DFT results

Within HSE06 ΔSCF, a Si atom (bonded to 1 O at 1.62 Å, 1 N at 1.75 Å and 2 Si at 2.30 to 2.38 Å; 1.8 Å from the defect's centre; 0.8 Å into the Si from the interface) at an N dangling bond (backed by two Si) (charge 0; spin moment 1 μB; 0.2 Å into the Si from the interface) in a stack of (110) silicon with a nitrided SiO2 dielectric (remark: atoms' shifts narrowly missed their lab check; one small model of the interface; the mean of any spin-split line; the defect has rebonded away from its first site; the frozen core made Si's shifts 12% too large in test molecules) is found to have a silicon 2p core-electron binding energy relative to its average inside the Si with the defect absent of 1.31 eV.